Simulation summary

crystal; space group; case; functional; remark; DOS near EF (about ±0.2 eV) [states/eV per atom]
ScZnIn2; -; (001) film, ~7 Å slab cut parallel to {0001} of the hexagonal parent structure, with Hg occupying the outermost In sites; HSE06; -; 0.436
PdBiSe; P213; (001) surface, 12.8 Å film; r²SCAN+SOC; -; 0.400
AuCu2Zn; -; (100) film, ≈8 Å thick, Au → Hg substitution at the outermost Au sites; PBEsol; doubtful; 0.284
PtNiZn3(110); C2/c; d_slab = 8.2 Å; LDA; -; 0.371